Simulation summary

| Compound | Case | Functional | Remark | log10 of the reaction rate per free site (s⁻¹) from the gas at 1 Torr and 25 °C | log10 of the reaction rate per free site (s⁻¹) from the gas at 1 Torr and 250 °C | log10 of the reaction rate per free site (s⁻¹) from the gas at 1 Torr and 600 °C | log10(k/s⁻¹) from the adsorbed state at 25 °C |
|---|---|---|---|---|---|---|---|
| mono-H-terminated Si(100)-(2×1) (one H bonded to each dimer atom) | etch step (*Si)2(*SiH)SiH + HCl(g) → (*Si)2SiHCl + *SiH2 (HCl breaking the Si-Si dimer bond), 1.18 nm^2 surface supercell | transition-state theory on rev-vdW-DF2//r²SCAN+rVV10 | r2SCAN+rVV10 missed its lab check on barriers | -15.0 | -7.3 | -3.0 | -8.6 |